{"compound": "InGaZnO4 (amorphous, low density, 4.75 g/cm³)", "system": "O atom (neighbours Zn at 1.82 Å (which has 3 O), Ga at 1.84 Å (4 O), Zn at 1.94 Å (4 O); 2.92 Å from the defect) at an O vacancy holding one H (charge -1; as H on metal; the missing O was bonded to 1 Ga and 2 Zn; nearest metals Ga at 1.8 Å, Zn at 2.3 Å, Zn at 2.7 Å, In at 3.1 Å and Ga at 3.8 Å)", "method": "HSE06 ΔSCF on r2SCAN geometries", "remark": "not checked against measurements; a learned potential made the glass; metals trap two of the electrons, and in HSE06 such forms are almost never as stable as charge +1; without the cell's charged background, about 0.2 eV higher per unit of positive charge", "core-level O 1s binding-energy shift (relative to its element's mean in the defect-free film) [eV]": -0.13}